## gas-phase reaction Zn(OiPr)2 → ZnH(OiPr) + Me2CO
transition-state theory on r²SCAN-D4//PBE0-D3(BJ) results
remark: not checked against measurements
decadic logarithm of k∞ in s⁻¹ at a temperature of 200 °C: -1.0
decadic logarithm of k∞ in s⁻¹ at a temperature of 300 °C: 1.4
decadic logarithm of k∞ in s⁻¹ at a temperature of 400 °C: 3.2